[r2SCAN + one-dimensional multiphonon theory with HSE06 coupling] HfO2 (space group Pca21), Lu on Hf's site, net spin 1 μB at charge 0 and 0 μB at charge -1 (remark: the same atoms are lower as another defect; from an extrapolated curve; near or past the s-wave limit, so it only shows fast capture; such values missed their lab check badly, and real capture can be far faster): direct multiphonon hole capture cross-section at 300 K, charge state -1 = 8.7e-16 cm²
[HSE06 + one-dimensional multiphonon theory] β-Si3N4, C interstitial, spin state with total moment 1 μB for defect charge +1 and 2 μB for defect charge 0, metastable form of the defect at charge 0 (remark: from an extrapolated curve; near or past the s-wave limit, so it only shows fast capture; such values missed their lab check badly, and real capture can be far faster): electron-capture cross section of the +1 charge state at 300 K, direct multiphonon process = 6.9e-13 cm², electron-capture cross section of the +1 charge state at 150 K, direct multiphonon process = 1.4e-12 cm², electron-capture cross section of the +1 charge state at 450 K, direct multiphonon process = 4.3e-13 cm², nonradiative electron capture coefficient at 300 K, direct multiphonon emission, for a center initially in charge state +1 = 9.6e-06 cm³/s, Ea of the electron capture cross section around 300 K, defect initially in charge state +1 = -0.03 eV
[HSE06 + one-dimensional multiphonon theory] 3C-SiC (space group No. 216), Si monovacancy, spin state with total moment 2 μB for defect charge 0 and 3 μB for defect charge -1, metastable form of the defect at charge 0 (remark: may be a broken-symmetry spin state; other routes probably dominate; depends on where the coupling is taken; such values missed their lab check badly, and real capture can be far faster): electron-capture cross section of the 0 charge state at 300 K, direct multiphonon process = 2e-20 cm², electron-capture cross section of the 0 charge state at 150 K, direct multiphonon process = 1.9e-20 cm², electron-capture cross section of the 0 charge state at 450 K, direct multiphonon process = 2.9e-20 cm², nonradiative electron capture coefficient at 300 K, direct multiphonon emission, for a center initially in charge state 0 = 4.1e-13 cm³/s, Ea of the electron capture cross section around 300 K, defect initially in charge state 0 = 0.01 eV